First-principles data

Calculations on the reaction C2* → 2 C* on Al/Cu-terminated η2-CuAl(001) (axes b < c < a) with optB88-vdW//rev-vdW-DF2 (remark: not checked against measurements) yield a ΔE of reaction with adsorbates at infinite separation of 0.65 eV.
With r2SCAN+rVV10, we obtain for a shorted capacitor of polar (Pca21) Hf0.5Zr0.5O2 (001) between Ti-ended TiN(111) electrodes (8 cation planes thick, ordered alloy, rock-salt TiN strained to fit the film, abrupt single-domain model, polarization counted from cubic fluorite, with W in place of all the outermost cations and 1 O added for each outermost cation at its top interface, polarized toward the top interface) (remark: not checked against measurements; sensitive to spin; the reference film became distorted at an interface) a top-interface n-type SBH change from its stoichiometric value of 1.86 eV.
With rev-vdW-DF2, we obtain for a GaSe-type Ga2SeTe homobilayer with Te-terminated inner faces and Se-terminated outer faces in AbbA BccB stacking, Ga pairs in the middle of each layer (anion positions in capital letters, lowest atomic plane first) (remark: not checked against measurements) a valence-band maximum (VBM) vs. vacuum above the slab of -5.608 eV and a vacuum-aligned CBM (top-side vacuum reference) of -4.649 eV.
Calculations on P on O's site in alpha-NbO2 (I41/a) (on the 16f site with 3 Nb neighbours at a mean 2.04 Å) with DD-RSH-CAM yield a shortest P–Nb separation, defect charge +1 of 2.27 angstrom, a magnitude of the P displacement from its lattice site for defect charge +1 of 0.54 angstrom, a shortest P–Nb separation, defect charge 0 of 2.28 angstrom, a magnitude of the P displacement from its lattice site for defect charge 0 of 0.65 angstrom, a shortest P–Nb separation, defect charge -1 of 2.21 angstrom and a magnitude of the P displacement from its lattice site for defect charge -1 of 0.09 angstrom.
With r2SCAN+rVV10, we obtain for the reaction SnCl4(g) → SnCl3* + Cl* (dissociative adsorption; SnCl3 goes to the Si rest atom and Cl to the Si adatom) at an adatom and the nearest rest atom (bare Si and bare Si) on Si(111)-2×2, clean, adatom-terminated (slab area 1.54 nm² per cell) a zero-point vibrational energy (ZPVE) correction to the adsorption energy prior to reaction of 0.02 eV and a ZPVE correction to the reaction energy from separated reactants to the product of 0.05 eV.
With RPBE at r2SCAN's lattice, we obtain for the strontium–hydrogen complex (Sr_Hf–H_i) in o-hafnium(IV) oxide (Pca2_1) (charge -3, C1 symmetry, local vibrational mode: the 2nd highest of 3) a ν_harm of 1282 1/cm.
Calculations on an O atom (bonded to 2 In and 2 Zn at 1.90 to 2.22 Å) in non-crystalline In–Ga–Zn oxide with [In]:[Ga]:[Zn] = 1:2:1 (undefected host, quenched structure no. 5) with LAK on r2SCAN geometries (remark: such values missed their lab check; a learned potential made the glass; the sign means little, as η is near 1) yield an oxygen-17 quadrupolar coupling C_Q of 1.22 MHz.
With r2SCAN+rVV10, we obtain for a freestanding rutile-type TiO2 (P42/mnm) nanosheet with (110) faces and a thickness of 6 cation layers ((2×1) surface supercell, unpassivated, 2 In_Ti + 1 V_O per 38 Å², dopants in the top cation layer) (remark: not checked against measurements) a solution energy (taking up bixbyite In2O3 and giving off rutile TiO2) of 0.885 eV per In and a change in the vacuum level difference across the slab relative to the undoped slab (surface closer to the dopants minus surface farther away) of -0.47 eV.
Calculations on chromium diffusion by exchange with a vacancy in orthorhombic molybdenum mononitride (Pnma) (substituting for Mo, with an Mo vacancy partner, cell setting b < c < a, rich conditions bounded by the elemental phases or by spontaneous vacancy formation, other compounds neglected) with r2SCAN (remark: this method missed its lab check; the perfect host can distort, which makes this less sure; diffusion in real samples may be far faster) yield a Mo-rich activation energy for diffusion via equilibrium vacancies of 3.36 eV and a N-rich activation energy for diffusion via equilibrium vacancies of 2.34 eV.
Calculations on the reaction SiH2I2* → SiH2I* + I* on Si-terminated IrSi(011) (axes b < a < c) precovered with 4.4 PF3 per nm² (1.57 nm² cell) with harmonic transition-state theory on optB88-vdW//rev-vdW-DF2 (remark: the same calculation in rev-vdW-DF2 missed its lab check on clean surfaces' barriers) yield a decadic logarithm of the forward rate coefficient in s⁻¹ at 200 °C of -3.4, a decadic logarithm of the forward rate coefficient in s⁻¹ at 300 °C of -0.8, a decadic logarithm of the forward rate coefficient in s⁻¹ at 400 °C of 1.0 and a log10 of the reactive uptake coefficient at 300 °C, excluding site blocking by the layer of -13.5.
Calculations on an In atom (with a share of the trapped electrons; neighbours O at 2.14, 2.17, 2.19 and 2.32 Å; nearest metal Ga at 2.75 Å; 1.62 Å from the defect) at an O vacancy (charge 0; the missing O was bonded to 2 In and 1 Ga; nearest metals Ga at 1.5 Å, In at 1.6 Å, In at 2.3 Å, In at 3.2 Å and In at 3.5 Å) in non-crystalline In–Ga–Zn oxide with [In]:[Ga]:[Zn] = 10:1:1 with LAK ΔSCF on r2SCAN geometries (remark: not checked against measurements; a learned potential made the glass) yield an In 3d BE shift vs. mean In BE of the defect-free film of 0.10 eV.
With DLPNO-CCSD(T)/CBS//B3LYP-D4 plus ωB97M-V/SMD solvation, we obtain for the aqueous etch step in which water breaks the Si-H bond of SiGe (modeled as the cluster SiH(GeH3)(OH)-H) (in neat water with 3 additional explicit waters, associative route) (remark: this method missed its lab check; the change with temperature is unreliable) a log₁₀(k_TST/s⁻¹) per bond (pure H₂O, 80 °C) of -5.8 and a log₁₀(k_TST/s⁻¹) per bond (pure H₂O, 160 °C) of -3.9.
With ωB97M-V/C-PCM//B3LYP-D4, we obtain for aqueous silicon–hydrogen bond oxidation in the Si(GeH3)(SiH3)2–H cluster model of SiGe with H2O2 as the oxidant (explicit solvation by 3 extra waters, 1 molar etchant, oxidation in more than one elementary step) (remark: this method missed its lab check; in ωB97M-V/SMD it lies below a neighboring minimum, so is no barrier from that side) a ΔG(separated reactants → TS1) for Si-O formation with 2 H transfers at 25 °C of 108.6 kJ/mol.
Calculations on an O atom (of a hydroxyl; neighbours Ga at 1.87 Å (which has 4 O), Ga at 2.06 Å (5 O); H at 0.972 Å; 0.97 Å from the defect) at interstitial H (charge +1; as a hydroxyl; nearest metals Ga at 2.4 Å, Ga at 2.4 Å, Ga at 2.9 Å, Ga at 3.1 Å and Ga at 3.7 Å) in amorphous Ga-Zn oxide (Ga:Zn = 1:1) (1 eV broadening, energy scale calibrated to ZnO's measured peak) with r2SCAN with half a core hole (remark: such values missed their lab check; a learned potential made the glass) yield an O K-edge onset energy (σ = 0.25 Mb) of 534.30 eV, a spectral centroid Ec of the oxygen K-edge absorption in the range 528 to 548 eV of 540.19 eV, an O K-edge XANES peak energy (peak 1 of 2) of 538.4 eV and an E_peak (O K-edge XAS, 2nd of 2 peaks) of 546.0 eV.
With harmonic transition-state theory on RPBE//rev-vdW-DF2, we obtain for the reaction CoCp(CO)2* → CoCp(CO)* + CO* on Co/Si-terminated CoSi(100) precovered with 6.4 Cl per nm² (1.56 nm² cell) (remark: the surface itself rearranges; the layer rearranges into a higher form than its reference, and a lower one may exist; the barrier may be too high, as the path starts above the reactants' lowest state; may be too fast, as any rise to the separated fragments isn't counted; the reactant is unbound in this method, so this means little) a decadic logarithm of the forward rate coefficient in s⁻¹ at 200 °C of 0.0, a decadic logarithm of the forward rate coefficient in s⁻¹ at 300 °C of 2.3 and a decadic logarithm of the forward rate coefficient in s⁻¹ at 400 °C of 3.9.
With r2SCAN-D4//ωB97X-D3(BJ), we obtain for the reaction of IrF6 with CH3CH2OH to form Ir(CH3CH2O)F5 and HF in the gas phase (remark: the same calculation in ωB97M-V missed its lab check on transition metals' reaction enthalpies; strong spin-orbit coupling is left out) a ΔH of reaction at 298 K of -64.3 kJ/mol.
Calculations on an In atom (bonded to 6 O; 3.41 Å from the defect) at interstitial H (charge +1; as a hydroxyl; nearest metals In at 2.5 Å, In at 2.6 Å, In at 2.7 Å, In at 2.7 Å and Ga at 3.2 Å) in a-In-Ga-O (cation ratio In:Ga = 2:1) with r2SCAN (remark: such values missed their lab check, which had only other elements; a learned potential made the glass) yield a C_Q (e²qQ/h) of ¹¹⁵In of 309 MHz and an asymmetry parameter of the nuclear quadrupole interaction of 0.35.
With PBEsol on HSE06 geometries, we obtain for the calcium–vacancy complex (Ca_Al–V_O) in alpha-aluminum(III) oxide (charge +2, spin 1/2, about C1 symmetry, nucleus: Al with 6 O at 1.84 to 2.02 Å, 2.02 Å from the atom with the most spin) (remark: the isotropic part lacks core polarization) an isotropic ²⁷Al HFCC of -10.2 MHz and an axial part b of the aluminum-27 hyperfine interaction (A∥ = A_iso + 2b) of 0.50 MHz.
With rev-vdW-DF2, we obtain for the reaction Si2Cl6* → SiCl2SiCl3* + Cl* on Si-terminated TaSi2(10-12) precovered with 5.2 I per nm² (1.53 nm² cell) (remark: this method missed its lab check on clean surfaces' barriers; the saddle has no imaginary mode on a rigid slab; it binds differently on the clean surface) a ΔΔE_TS (covered − clean, each vs. gas phase) of 1.03 eV.
With transition-state theory with Eckart tunneling on ωB97M-V//ωB97X-D3(BJ), we obtain for the gas-phase protolysis Pt(CH3O)(CH3)2Cp + CH3OH → Pt(CH3O)2(CH3)Cp + CH4 (remark: this method missed its lab check on rates; part of the path wasn't followed, so the barrier may be higher) a base-10 logarithm of the limiting high-pressure rate constant k∞ in cm³ molecule⁻¹ s⁻¹ at 100 °C of -37.4, a base-10 logarithm of the limiting high-pressure rate constant k∞ in cm³ molecule⁻¹ s⁻¹ at 200 °C of -32.6, a base-10 logarithm of the limiting high-pressure rate constant k∞ in cm³ molecule⁻¹ s⁻¹ at 300 °C of -29.5 and a base-10 logarithm of the limiting high-pressure rate constant k∞ in cm³ molecule⁻¹ s⁻¹ at 400 °C of -27.2.
Calculations on the gas-phase dissociative electron attachment e⁻ + Co(CO)2(NO)(PMe3) → Co(CO)2(PMe3)⁻ + NO with ωB97M-V//ωB97X-D3(BJ) (remark: not checked against measurements; the double hybrid and the other functionals disagree; spin-contaminated) yield a 0 K thermochemical limit for the reaction of 1.29 eV.
Calculations on a surface N atom (bonded to 3 Ga, and to Si of the adsorbate; 0.1 Å above the adsorbate-free surface's top heavy atom) beside reacted SiHMe3 (split into C2H7Si (on N) and CH3 (on Ga)) on pristine GaN (10-10) facet (coverage 1.01 × 10¹⁴ cm⁻²) with r2SCAN+rVV10 (remark: other products may be lower) yield a smallest bond length d(N–Ga) of 1.98 angstrom, a longest N–Ga bond of 2.04 angstrom and a length of the N-Si bond to the adsorbed species of 1.74 angstrom.
With PBEsol on r2SCAN geometries, we obtain for Na migration by the vacancy mechanism in ScAl (Pm-3m) (on Sc's site, paired with a vacancy of Sc, rich limits set by the pure elements or spontaneous vacancies, ignoring other compounds) (remark: the same calculation in r2SCAN missed its lab check; the whole cell distorts, so it may depend on the cell's size; an upper bound; diffusion in real samples may be far faster) a Sc-rich activation energy for diffusion via equilibrium vacancies of 3.02 eV and an Al-rich activation energy for diffusion via equilibrium vacancies of 2.08 eV.
With r2SCAN+rVV10, we obtain for a single Co adatom on Mo(110) with Pb in a quarter of its top layer (remark: the added element's arrangement is assumed) a shortest interatomic distance to Mo at the top of the lowest hopping barrier of 2.35 angstrom, a vertical distance above the clean surface's outermost atom at the saddle of the minimum-barrier hop of 1.46 angstrom, a Bader charge in the transition state (TS) of the easiest hop of 0.03 e and a magnitude of the adatom's Hirshfeld spin moment at the transition state of the lowest-barrier hop of 2.08 μ_B.
Calculations on the formation of Al(CH3)2* and CH3* from Al(CH3)3* on the (10-15) facet of Ru already carrying 7.4 CH3* per nm² (cell cross-section 1.35 nm^2) with harmonic transition-state theory on RPBE//rev-vdW-DF2 (remark: the layer rearranges into a higher form than its reference, and a lower one may exist; any barrier to entering the layer is left out; may be too fast, as any rise to the separated fragments isn't counted) yield a log10 of the reactive uptake coefficient at 300 °C, excluding site blocking by the layer of -20.2.
With r2SCAN, we obtain for a Zn atom (bonded to 4 O; to 5 O without the defect; 2.12 Å from the defect) at an O vacancy holding one H (charge +1; as H on metal; the missing O was bonded to 2 In, 1 Ga and 1 Zn; nearest metals Ga at 1.8 Å, Zn at 2.1 Å, In at 2.2 Å, In at 2.5 Å and In at 3.4 Å) in amorphous In-Ga-Zn oxide (In:Ga:Zn = 3:2:1) (remark: not checked against measurements; a learned potential made the glass; without the cell's charged background, about 0.2 eV higher per unit of positive charge; with the core hole its sign may differ) an initial-state Zn 1s core-level binding energy shift relative to the Zn average in the defect-free film of 0.25 eV and a Zn 1s BE shift (initial state only, same atom, defective minus pristine) of 0.43 eV.
Calculations on the aqueous GaF2(H2O)-NHGa(OH)2(H2O) + H3PO4 reaction (Ga–N cleavage, GaN cluster model) (explicit solvation by 3 further H2O, 1 mol dm⁻³ etchant, mechanism in which the metal first coordinates the new ligand) with ωB97M-V/SMD//B3LYP-D4 (remark: this method missed its lab check; includes the metal's uptake of water; the metal may hold too few waters; forms with a further bridge, which can be much lower, were left out) yield a ΔGRC relative to isolated reactants (T = 25 °C) of -30.5 kJ/mol, a Gibbs energy of activation Δ‡G for TS1 measured from the isolated reactants (formation of the Ga-O bond, 25 °C) of -8.3 kJ/mol, a ΔG(INT) relative to isolated reactants (bond unbroken, new metal-bound group other than H₂O, T = 25 °C) of -50.1 kJ/mol, a ΔG‡ of TS2 (Ga–N scission with 2 H transfers, 25 °C) measured from the separated reactants of 20.3 kJ/mol and a ΔG(separated reactants → product complex) at 25 °C of -75.1 kJ/mol.
Calculations on the Te recoil in diantimony tritelluride (tetradymite structure, PKA bonded to 3 Sb, 140-atom supercell at 0 K, r2SCAN+rVV10 lattice, recoil along [0.93 -1 0.07 0.06], 19° from the nearest bond direction, impact parameter 1.0 Å with the Sb atom 2.8 Å ahead, single trajectory at 18.8 eV recoil energy) with r2SCAN molecular dynamics yield a residual Sb vacancy count of 0.00, a residual Te vacancy count of 1, a total number of atoms left in interstitial, off-lattice or antisite positions of 2, a number of atoms relocated to another lattice site of their own species of 0.00 and a distance between the initial and final positions of the primary knock-on atom (PKA) of 4.4 angstrom.
With LDA, we obtain for ZrSSe(S-Zr-Se)/ZrSe2 in AbC BcA stacking, ZrSSe on top and its atoms listed from the bottom (bottom-up stacking notation, uppercase anions, strained into a commensurate 1×1 cell) (remark: not checked against measurements; rough, as the gap is nearly or fully closed) a valence-band maximum (VBM) vs. vacuum above the slab of -5.732 eV and a vacuum-aligned CBM (top-side vacuum reference) of -5.694 eV.
Calculations on interstitial Zn in amorphous W64B20N16 (starting positions at the largest voids, after relaxation, mean over sites) with r2SCAN (remark: a learned potential made the glass) yield a net atomic charge of Zn at its resting site from Bader analysis of 0.23 e, a Bader volume of Zn at its equilibrium site of 10.8 Å3, a magnetic moment of Zn at rest (not at a saddle point) of 0 μ_B and a shortest Zn–X distance (X = any atom), relaxed geometry of 2.03 angstrom.
With r2SCAN+rVV10, we obtain for Ge(100)-(2×1), with one H on each dimer atom, after adsorbing 0.8 HF per nm² (1.28 nm² cell) (remark: a rebuilt layer, which a real surface needn't reach; from a provisional projection) a bond-averaged H-Ge ICOHP for added H atoms with Ge coordination number 1 of -5.94 eV and an ICOBI-derived mean bond order of H–Ge bonds formed by added H having 1 Ge in the first coordination shell of 0.94.
Calculations on a cobalt-on-titanium substitution (Co_Ti) in antiferrodistortive strontium titanium trioxide (charge +1, spin 1, about C1 symmetry, nucleus: Co with 6 O at 1.75 to 1.99 Å, part of the defect and with the most spin) with HSE06 (remark: transition-metal guests' couplings missed their lab check; a lower, rearranged state exists; some of the distortion may be the host's own; the orbital term is left out, and may be large) yield a ⁵⁹Co principal hyperfine coupling constant (smallest in magnitude) of 46.2 MHz, a ⁵⁹Co principal A value (middle by magnitude) of -152 MHz, a largest-magnitude principal value of the ⁵⁹Co hyperfine tensor of -156 MHz and a core contribution to the ⁵⁹Co Fermi-contact hyperfine constant of -230 MHz.